According to GGA-PBEsol, the band of the O-H stretch of weakly hydrogen-bonded OH bonded to Si (the higher in wavenumber of 2 such; 2 modes per cell) at the reacting site before the step O-H* + HfCp(NMe2)3 → O-Hf(NMe2)3* + CpH on α-cristobalite SiO2(101) with 4.9 single silanols per nm² (1.6 nm² cell) has a mean length of the stretching bonds of 0.979 Å.